DFT results

We ran r2SCAN on tetragonal MgBeSi2P4 (I-4) (temp. 600 K) and found that its lattice thermal conductivity is 15 W/(m K), its isotopically pure lattice thermal conductivity is 15 W/(m K), its lattice thermal conductivity in 100 nm grains is 8.6 W/(m K), its lattice thermal diffusivity is 7.3 mm²/s, its isochoric heat capacity is 2.08 MJ/(m³ K) and its heat capacity weighted anharmonic linewidth percent of frequency is 1.1.
When monoclinic ZnCr2O7 (P2_1) is calculated with r2SCAN, the strongest infrared line is 778 cm-1, the strongest infrared line's intensity is 2057 km/mol, the total infrared intensity is 6292 km/mol and the highest polar longitudinal frequency is 1085 cm-1.
We ran r2SCAN on rhombohedral CdAl4As4S (R3m) and found that its rms displacement at 298 K (Cd, c) is 0.106 Å, its rms displacement at 298 K (Cd, perpendicular to c) is 0.127 Å, its rms displacement at 298 K (Al, c) is 0.092 Å, its rms displacement at 298 K (Al, perpendicular to c) is 0.092 Å, its rms displacement at 298 K (As, c) is 0.088 Å and its rms displacement at 298 K (As, perpendicular to c) is 0.085 Å.
We ran r2SCAN+rVV10 on α-TiNI (Pmmn) (temp. 600 K) and found that its lattice thermal conductivity (a) is 6.3 W/(m K), its lattice thermal conductivity (b) is 6.6 W/(m K) and its lattice thermal conductivity (c) is 0.74 W/(m K).
We ran r2SCAN on Sr2AgBiO6 (P21/c) (at 600 K) and found that its lattice thermal conductivity is 2.4 W/(m K), its isotopically pure lattice thermal conductivity is 2.4 W/(m K), its lattice thermal conductivity in 100 nm grains is 2.0 W/(m K), its lattice thermal diffusivity is 0.91 mm²/s, its isochoric heat capacity is 2.62 MJ/(m³ K) and its heat capacity weighted anharmonic linewidth percent of frequency is 5.6.
When orthorhombic Ca2BiMnO6 (Cmc2_1) (temp. 300 K) is calculated with r2SCAN+U, the lattice thermal conductivity is 2.0 W/(m K), the isotopically pure lattice thermal conductivity is 2.0 W/(m K), the lattice thermal conductivity in 100 nm grains is 1.5 W/(m K), the lattice thermal diffusivity is 0.86 mm²/s, the isochoric heat capacity is 2.27 MJ/(m³ K) and the heat capacity weighted anharmonic linewidth percent of frequency is 3.4.
When monoclinic Si (C2/m) is calculated with r2SCAN, the mean on site force constant (Si) is 216 N/m.
We ran r2SCAN+rVV10 on monoclinic K2TeS3 (P2_1/c) and found that its rms displacement at 298 K (K, a) is 0.165 Å, its rms displacement at 298 K (K, b) is 0.174 Å, its rms displacement at 298 K (K, c) is 0.161 Å, its rms displacement at 298 K (Te, a) is 0.153 Å, its rms displacement at 298 K (Te, b) is 0.152 Å and its rms displacement at 298 K (Te, c) is 0.148 Å.
We ran r2SCAN and r2SCAN+rVV10 on monoclinic Zn2Sn2SbP3 (C2) and found that its highest polar longitudinal frequency is 347 cm-1.
We ran r2SCAN+rVV10 on La2TeS2 (P-3m1) (at 300 K) and found that its lattice thermal conductivity is 4.9 W/(m K), its isotopically pure lattice thermal conductivity is 5.0 W/(m K), its lattice thermal conductivity in 100 nm grains is 3.2 W/(m K), its lattice thermal diffusivity is 3.8 mm²/s, its isochoric heat capacity is 1.30 MJ/(m³ K) and its heat capacity weighted anharmonic linewidth percent of frequency is 1.3.
We ran HSE06 + spin-orbit coupling on holes in the valence band of orthorhombic Mg2ScO2(BO3) (Pbam) and found that its highest power factor over relaxation time (300 K) is 10 ×10¹⁰ W/(m K² s), its highest power factor over relaxation time (600 K) is 18 ×10¹⁰ W/(m K² s) and its highest power factor over relaxation time (900 K) is 24 ×10¹⁰ W/(m K² s).
We ran r2SCAN on tetragonal Al4C2SeS (I-4) (temp. 600 K) and found that its median free path (heat carriers) is 66 nm, its median speed (heat carriers) is 3.9 km/s and its median lifetime (heat carriers) is 15 ps.